First-principles data

PBEsol gives a Co substitutional on Pt (next to 4 Pt and 8 Ti) in orthorhombic Ti<sub>5</sub>Pt<sub>3</sub> (space group Cmmm, No. 65) (1 in 12) a substitution energy of 1.24 eV.